| Compound | Case | Theory | Remark | Result |
|---|---|---|---|---|
| aqueous cleavage of the Si-N bond of Si(OPO(OH)2)(OH)2-NHSiH3 (a cluster model of nitride in phosphoric acid) by H2PO4⁻ | with 3 extra explicit water molecules and 1 M etchant, via an associative route | LC-ωPBE-D3(BJ)/SMD//B3LYP-D4 | this method missed its lab check; ωB97M-V's Si-N barriers are far below those from measured etch rates | Gibbs energy of activation at 25 °C taken as the largest increase from the reactants or any preceding minimum 35.7 kJ/mol; log10 of the reaction rate per bond in 1/s from the Eyring equation at 25 °C with 1 M etchant 6.5 |
| the aqueous cleavage of the Si-O bond of Si(OSi(OH)3)F2-OSi(OH)3 (a cluster model of SiO2) by acid hydrolysis with H3O⁺ | 3 further explicit waters, etchant at 1 mol/L, associative path | LC-ωPBE-D3(BJ)/SMD//B3LYP-D4 | this method missed its lab check; probably too high, as the hydronium must stay beside the bond | Gibbs energy of activation at 25 °C taken as the largest increase from the reactants or any preceding minimum 78.1 kJ/mol; log10 of the reaction rate per bond in 1/s from the Eyring equation at 25 °C with 1 M etchant -0.9 |
| Zr(OSiH3)2(OH)-OSiH3 + HF2⁻ reaction in water (Zr–O bond breaking, Zr silicate cluster model) | 3 additional explicit water molecules, 1 M etchant, alternative to the lowest pathway found, incoming group binds to the metal first | PBE0-D3(BJ)/SMD//B3LYP-D4 | this method missed its lab check; the metal has fewer neighbors than in many solids, so may react far more easily than its film; the metal may hold too few waters; ωB97M-V's barriers on metals are below measured ones; forms with a further bridge, which can be much lower, were left out | Gibbs energy of activation at 25 °C taken as the largest increase from the reactants or any preceding minimum 81.8 kJ/mol |
| Si–F bond scission via acid hydrolysis with H3O⁺(aq) in the post-halogen-etch silicon model cluster Si(SiH3)3–F | adduct-free direct alternative to the lowest reaction path identified, at 1 M etchant with 4 more explicit waters | ωB97M-V/C-PCM//B3LYP-D4 | this method missed its lab check; probably too high, as the hydronium must stay beside the bond | Gibbs energy of activation at 25 °C taken as the largest increase from the reactants or any preceding minimum 81.5 kJ/mol |
| aqueous cleavage of the In-O bond of In(OH)2(H2O)-OGa(OH)2(H2O) (a cluster model of an oxide of In, Ga, Zn or Sn, such as IGZO or ITO) by HF with H3O⁺ | via initial addition of the incoming ligand to the metal, 1 M etchant as a preformed complex, 3 added explicit waters | r2SCAN-D4/SMD//B3LYP-D4 | this method missed its lab check; the metal has fewer neighbors than in many solids, so may react far more easily than its film; the metal may hold too few waters; ωB97M-V's barriers on metals are below measured ones; forms with a further bridge, which can be much lower, were left out | Gibbs energy of activation at 25 °C taken as the largest increase from the reactants or any preceding minimum 43.9 kJ/mol; base-10 logarithm of the per-bond Eyring rate in s⁻¹ at 25 °C and a pre-associated etchant concentration of 1 mol L⁻¹ 5.1 |
| the aqueous cleavage of the Al-As bond of Al(OH)2(H2O)-AsH2 (a cluster model of AlAs) by H3PO4 | 3 further explicit waters, etchant at 1 mol/L, a path on which the metal first binds the new group | ωB97M-V/C-PCM//B3LYP-D4 | this method missed its lab check; the metal has fewer neighbors than in many solids, so may react far more easily than its film; the metal may hold too few waters; ωB97M-V's barriers on metals are below measured ones | Gibbs energy of activation at 25 °C taken as the largest increase from the reactants or any preceding minimum 56.4 kJ/mol; log10 of the reaction rate per bond in 1/s from the Eyring equation at 25 °C with 1 M etchant 2.9 |
| aqueous Si(OH)3-OSiH3 + H3PO4 reaction (Si–O cleavage, SiO2 cluster model) | with 2 extra explicit water molecules and 1 M etchant, via an associative route | LC-ωPBE-D3(BJ)/SMD//B3LYP-D4 | this method missed its lab check | Gibbs energy of activation at 25 °C taken as the largest increase from the reactants or any preceding minimum 60.7 kJ/mol; log10 of the reaction rate per bond in 1/s from the Eyring equation at 25 °C with 1 M etchant 2.2 |
| aqueous cleavage of the Si-O bond of SiH(GeH3)2-OH (a cluster model of SiGe) by OH⁻ | with 3 extra explicit water molecules and 1 M etchant, via an associative route | r2SCAN-D4/SMD//B3LYP-D4 | this method missed its lab check | Gibbs energy of activation at 25 °C taken as the largest increase from the reactants or any preceding minimum 56.9 kJ/mol; log10 of the reaction rate per bond in 1/s from the Eyring equation at 25 °C with 1 M etchant 2.8 |
| HF2⁻-induced Ge–Ge cleavage of Ge(GeH3)(OH)2-GeH3 in water (cluster model for Ge) | with 4 extra explicit water molecules and 1 M etchant, via an associative route | LC-ωPBE-D3(BJ)/SMD//B3LYP-D4 | this method missed its lab check; ωB97M-V's barriers for Ge and SiGe are far above those from measured etch rates | Gibbs energy of activation at 25 °C taken as the largest increase from the reactants or any preceding minimum 128.7 kJ/mol; log10 of the reaction rate per bond in 1/s from the Eyring equation at 25 °C with 1 M etchant -9.8 |
| aqueous HfF3-OHf(OH)3 + H3PO4 reaction (Hf–O cleavage, HfO2 cluster model) | explicit solvation by 3 further H2O, 1 mol dm⁻³ etchant, mechanism in which the metal first coordinates the new ligand | PBE0-D3(BJ)/SMD//B3LYP-D4 | this method missed its lab check; the metal has fewer neighbors than in many solids, so may react far more easily than its film; the metal may hold too few waters; ωB97M-V's barriers on metals are below measured ones; forms with a further bridge, which can be much lower, were left out | Gibbs energy of activation at 25 °C taken as the largest increase from the reactants or any preceding minimum 44.1 kJ/mol; log10 of the reaction rate per bond in 1/s from the Eyring equation at 25 °C with 1 M etchant 5.1 |
| aqueous InCl2(H2O)-OIn(OH)2(H2O) + HCl reaction (In–O cleavage, In2O3 cluster model) | 3 additional explicit water molecules, 1 M pre-associated etchant, alternative to the lowest pathway found, incoming group binds to the metal first | PBE0-D3(BJ)/SMD//B3LYP-D4 | this method missed its lab check; the metal has fewer neighbors than in many solids, so may react far more easily than its film; the metal may hold too few waters; ωB97M-V's barriers on metals are below measured ones; forms with a further bridge, which can be much lower, were left out | Gibbs energy of activation at 25 °C taken as the largest increase from the reactants or any preceding minimum 35.2 kJ/mol |
| aqueous TaO(OH)2-OTaO(OH)2 + HF reaction (Ta–O cleavage, Ta2O5 cluster model) | explicit solvation by 3 further H2O, 1 mol dm⁻³ etchant, mechanism in which the metal first coordinates the new ligand | r2SCAN-D4/SMD//B3LYP-D4 | this method missed its lab check; the metal has fewer neighbors than in many solids, so may react far more easily than its film; the metal may hold too few waters; ωB97M-V's barriers on metals are below measured ones; forms with a further bridge, which can be much lower, were left out | Gibbs energy of activation at 25 °C taken as the largest increase from the reactants or any preceding minimum 63.3 kJ/mol; log10 of the reaction rate per bond in 1/s from the Eyring equation at 25 °C with 1 M etchant 1.7 |